DFT results

1. gallium(III) arsenide, Ge-for-As substitution: DD-RSH-CAM nearest-neighbor Ge-Ga distance (charge state 0) 2.41 Å, off-centre displacement of the Ge atom at charge 0 0.02 Å
2. parallel two-layer InSe with the top layer sliding from BccB to CaaC over an AbbA bottom layer, under -1% biaxial strain, stacking listed bottom to top, anions in uppercase: rev-vdW-DF2 (remark: the same calculation in r2SCAN+rVV10 missed its lab check; sensitive to the choice of valence shells) shear DW width (FK model) 3.49 nm
3. aluminum nitride (P6_3mc, #186), WZ structure, constant hydrostatic P = 8 GPa, tension ∥ [2-1-10], other σij relaxed, σ and ε referenced to the hydrostatic state at P: r2SCAN minimum phonon frequency over q-points commensurate with a small supercell at a tensile strain of 12.5% (excluding acoustic modes at Γ, imaginary given as negative) 5.59 THz
4. bare (111) face of copper, reaction Hf(NMe2)4 → C8H23HfN4* + H* (by C-H scission; Hf(NMe2)4 = tetrakis(dimethylamido)hafnium) at a full inhibitor layer of ethanol (bound by EtOH → C2H5O* + ½ H2; 4.7 per nm²), supercell area 1.48 nm², p_gas = 10 Pa: transition-state theory on optB88-vdW//r2SCAN+rVV10 (remark: not checked against measurements; a product has no bond to the surface, and might desorb; assumes that the H is carried off; no saddle was found; the inhibitors move aside, over an unknown barrier; the products lie above the transition state; with estimated vibrations) base-10 logarithm of the per-site net rate in s⁻¹ at 150 °C, assuming no competing reactions -11.7, base-10 logarithm of the per-site net rate in s⁻¹ at 250 °C, assuming no competing reactions -10.4, base-10 logarithm of the per-site net rate in s⁻¹ at 350 °C, assuming no competing reactions -9.5
5. Ge–Si bond cleavage in Ge(GeH3)(SiH3)(OH)-SiH3 (a cluster model of SiGe) by OH⁻ in aqueous solution, 3 additional explicit waters, etchant concentration 1 mol/L, direct mechanism with no adduct formation, alternative to the lowest-energy path located: ωB97M-V/C-PCM//B3LYP-D4 (remark: this method missed its lab check; rough, as a constrained structure stands in for a saddle; ωB97M-V's barriers for Ge and SiGe are far above those from measured etch rates) Gibbs free energy barrier at 25 °C (largest rise from the reactants or any preceding minimum) 87.5 kJ mol⁻¹
6. wurtzite GaN (P63mc), B on Ga's site next to B on Ga's site, charge +1, spin 1/2, about C1 symmetry, nucleus: B with 3 N at 1.52 to 1.53 Å, part of the defect, 2.92 Å from the atom with the most spin: r2SCAN on HSE06 geometries (remark: in a test radical the isotropic part was over 25% off the all-electron value) isotropic ¹¹B hyperfine coupling constant -0.34 MHz, A_dip(¹¹B) (A∥ = A_iso + 2A_dip) 0.58 MHz
7. added sodium atom in amorphous SiO2 with OH/Si = 1/6, q = +1, EF = Eg/2 above the VBM, average of the lowest-energy sites of all cells: r2SCAN+rVV10 on r2SCAN geometries (remark: not checked against measurements; the glass is a bond-switching model) dissolution energy relative to bulk Na -2.34 eV, E_sol (ref. free Na atom) -3.47 eV
8. a-InGaZnO4, O atom (bonded to 1 In and 2 Ga; 2.97 Å from the defect) (the lower in shift of 2 such) at an O vacancy holding one H (charge +1; as H on metal; the missing O was bonded to 2 In and 1 Ga; nearest metals Ga at 1.8 Å, In at 2.2 Å, In at 3.0 Å, Ga at 3.7 Å and Ga at 3.7 Å): r2SCAN (remark: not checked against measurements; a learned potential made the glass; without the cell's charged background, about 0.2 eV higher per unit of positive charge; with the core hole its sign may differ) O 1s XPS binding energy shift (initial-state approximation) referenced to the mean of all O sites in the defect-free film 0.06 eV, O 1s binding energy shift in the initial-state approximation, relative to the same atom without the defect 0.06 eV
9. solution-phase equilibrium [CoF2(H2O)4]⁺ ⇄ [CoF2(OH)(H2O)3] + H⁺ (solvent: water): PBE0-D3(BJ)/SMD//B3LYP-D4 with 12 explicit outer waters (remark: the same calculation in ωB97M-V/SMD missed its lab check; the method's mean absolute error on like measurements is 2.2 log units) acid ionization constant (pK_a) at 25 °C 2.3
10. bare p(2x2) Si(100) slab with buckled Si–Si dimers, gain peak (mostly the antisymmetric N-C stretch of CH3 bonded to N) in the infrared difference spectrum (after less before, reacting groups only, field normal to the surface, 20 cm-1 line width) of the step SiMe3(NMe2) → SiMe3* + NMe2*, simulation cell of 1.2 nm²: r2SCAN+rVV10 (remark: the product may have lower forms) harmonic frequency ω 1186 cm^-1
11. Al(C2H5)2(hfac) adsorbed on Al-terminated θ-CuAl2(001), hfac: hexafluoroacetylacetonate: optB88-vdW//rev-vdW-DF2 (remark: the same calculation in rev-vdW-DF2 missed its lab check) chemisorption or physisorption energy (negative if bound) -2.82 eV, formation energy referenced to solid Al and gas-phase CH4, H2O, HF and H2 7.36 eV
12. α-quartz silicon dioxide, complex of a Cu interstitial and a B-for-Si substitution, charge -1, spin 1/2, about C2 symmetry, nucleus: O with 1 B at 1.51 Å, 1 Si at 1.61 Å and 1 Cu at 2.07 Å, 2.07 Å from the atom with the most spin, mean of 2 alike: HSE06 (remark: this charge is never the stable one) atomic p spin population ρp (PAW sphere) 0.009 electrons
13. a free-standing (111) film of 5 cation layers cut from monoclinic (P21/c) HfO2, at -1.5% biaxial strain, bare: r2SCAN+rVV10 (remark: not checked against measurements) average bond length in cation layer 1 from the surface (averaged over both surfaces) 2.092 Å, average bond length in cation layer 2 from the surface (averaged over both surfaces) 2.111 Å, average bond length in cation layer 3 from the surface (averaged over both surfaces) 2.113 Å
14. non-crystalline In–Ga–Zn oxide with [In]:[Ga]:[Zn] = 1:4:1, In atom (bonded to 6 O; 2.25 Å from the defect) at an O vacancy holding one H (charge +1; as H on metal; the missing O was bonded to 1 In and 2 Ga; nearest metals Ga at 1.7 Å, Ga at 1.9 Å, In at 2.2 Å, Ga at 3.4 Å and In at 3.4 Å): HSE06 on r2SCAN geometries (remark: such values missed their lab check, which had only other elements; a learned potential made the glass; the sign means little, as η is near 1) ¹¹⁵In nuclear quadrupole coupling constant (C_Q) -182 MHz
15. Si dangling bond backed by two Si and one O near the SiO2/Si0.75Ge0.25(001) interface, with the Si0.75Ge0.25 strained to Si, 0.7 Å into the Si0.75Ge0.25 from interface 2, total charge 0, reaction: Si-H + H′2 → Si-H′ + HH′: r2SCAN + transition-state theory with a kT/h prefactor (remark: one path at one site in one model; the products have a lower arrangement; the same calculation in HSE06 missed its lab check) decadic logarithm of the ZPVE-corrected rate constant of the reverse reaction in s⁻¹ at 125 °C -3.4, decadic logarithm of the ZPVE-corrected rate constant of the reverse reaction in s⁻¹ at 400 °C 3.5
16. gaseous [Mo(NH2)4]2: ωB97M-V//PBE0-D3(BJ) (remark: spin-contaminated) ground-spin-state multiplicity 1
17. amorphous In-Zn oxide (In:Zn = 5:1), O atom (bonded to 4 In at 2.06 to 2.36 Å), defect-free, quenched sample 2: LAK on r2SCAN geometries (remark: such values missed their lab check; a learned potential made the glass) ¹⁷O QCC (C_Q) -2.20 MHz
18. Sc-doped wurtzite AlN with Sc on 8.33% of cation sites, film orientation (0001), +1% biaxial strain, Al44Sc4N48 simulation cell, one quasi-random structure: r2SCAN+rVV10 (remark: not checked against measurements) open-circuit longitudinal sound velocity along the c axis 10.27 km/s
19. the aqueous cleavage of the Si-O bond of Si(OH)2(O⁻)-OSiH3 (a cluster model of SiO2 in an alkali) by H3PO4, 3 further explicit waters, etchant at 1 mol/L, associative path: ωB97M-V/SMD//B3LYP-D4 (remark: this method missed its lab check) gas-phase electronic component of the free-energy barrier at 25 °C 54.7 kJ mol⁻¹, implicit-solvent correction to the activation free energy at 25 °C -0.6 kJ mol⁻¹, zero-point correction to the Gibbs free energy barrier at 25 °C -1.4 kJ mol⁻¹, thermal correction to ΔH‡ at 25 °C (ZPE not included) -5.4 kJ mol⁻¹, entropic contribution (−TΔS‡) to the Gibbs free energy of activation at 25 °C 16.8 kJ mol⁻¹
20. surface Rh vacancy on Al/Rh-terminated RhAl(211) (CsCl structure), bulk-truncated surface: RPBE (remark: the same calculation in r2SCAN missed its lab check on pure metals' adatoms; this ideal face wouldn't be stable in equilibrium) migration energy Em for motion along [01-1] 2.16 eV, Em (⊥ [01-1]) 2.69 eV
21. zirconium (P6_3/mmc, #194), Cu diffusion by exchange with a vacancy, substitutional on the Zr site, paired with V_Zr: RPBE on r2SCAN geometries (remark: not checked against measurements) in-plane migration barrier, (001) plane 0.73 eV, upper limit on the migration energy for diffusion in all three dimensions 0.81 eV, highest transition-state energy among the impurity hops, referenced to the ground-state impurity–vacancy complex 0.73 eV, binding energy of the solute–vacancy pair (positive values mean binding) 0.06 eV
22. CaF2(111), ligand transfer F* + Al(CH3)3 → CH3* + AlF(CH3)2, which hands CH3 to a top Ca atom (originally bonded to 7 F), 1.52 nm² cell: r2SCAN+rVV10 change in zero-point energy on adsorption, before reaction 0.07 eV
23. reaction Ir(acac)3* → Ir(CH3C(O)CC(CH3)O)(acac)2* + H* on Ir(111) precovered with 1.2 acac per nm², 1.61 nm² cell, acac: acetylacetonate: rev-vdW-DF2 breaking C-H bond distance at the TS 1.50 Å, ν‡ (magnitude of the imaginary frequency, fixed slab) 807 cm^-1, q_ads(TS), net Bader charge -0.58 e, ZPE difference between transition state and initial state -0.15 eV
24. CH3NH(a) → CH3N(a) + H(a) on the Ni(111) facet: harmonic transition-state theory on optB88-vdW//rev-vdW-DF2 (remark: the same calculation in rev-vdW-DF2 missed its lab check on barriers) log10(k1/s⁻¹), forward step, T = 200 °C 8.0, log10(k1/s⁻¹), forward step, T = 300 °C 9.0, log10(k1/s⁻¹), forward step, T = 400 °C 9.7, log10 of the reverse rate coefficient in s⁻¹ per surface site at 300 °C, for unit coverages of the reacting species 3.5